Simulation summary

| crystal | symmetry | system | functional | remark | result | measured |
|---|---|---|---|---|---|---|
| NiAu2In2 | P-3m1 | - | DFT-PBEsol | - | density of states within about 0.2 eV of the Fermi energy 0.521 states/eV per atom | - |
| BiBaN$_3$ | Pm$\bar{3}$m, No. 221 | - | MACE-MPA-0 (machine-learned potential) | - | longitudinal acoustic velocity (polycrystalline average) 4.249 km/s; polycrystalline transverse sound velocity 2.418 km/s; Debye temperature from elastic constants 304.9 K | - |
| Tl2CuMnCl6 | C2/m | spins up-up-down | HSE12 | - | total magnetic moment per atom 0.20 Bohr magnetons per atom | - |
| Ni$_3$Al (trinickel aluminide) | Cmmm, No. 65 | - | RPA@PBEsol | doubtful: it includes the strain energy of another functional's geometry | formation enthalpy -0.29 eV/atom | Ni3Al (Cu3Au type, Pm-3m): formation enthalpy -37.6 kcal/mol, or -0.408 eV/atom |
| BaAu2AlSn | P4/nmm | at 2 GPa | DFT-r2SCAN | - | atomic volume 23.8 Å3/atom | - |
| C3Br3N3 | C2/c | - | rVV10 | - | polycrystalline shear modulus in the Voigt-Reuss-Hill approximation 7.54 GPa; modulus of elasticity (Hill average) 19.68 GPa; isotropic Poisson ratio (VRH) 0.306 | - |
| Sc$_2$Se | P$\bar{3}$m1, No. 164 | - | DFT-HSE06 | - | density of states within about 0.2 eV of the Fermi energy 0.608 states/eV per atom | - |
| InRhRuHf | P4/nmm, No. 129 | - | DFT-PBEsol | - | relative energy vs. F$\bar{4}$3m ordering -10.95 meV per atom | - |